DFT results

Formula; System; Theory; Remark; W 4f7/2 core-level binding energy relative to EF (calibrated against one experimental peak) [eV]; W 4f7/2 binding energy shift relative to the substrate peak [eV]
pristine tungsten (110) substrate; "surface W atom (bonded to 10 W, and to Cl and Ti of the adsorbate; level with the adsorbate-free surface's top heavy atom; one of 4 alike) beside intact adsorbed TiCl4, surface coverage 0.88 nm⁻²"; PBEsol ΔSCF on r2SCAN+rVV10 geometries; "its lab check passed, but had no case like this; at best metastable, as a reacted form is lower"; 31.23; -0.16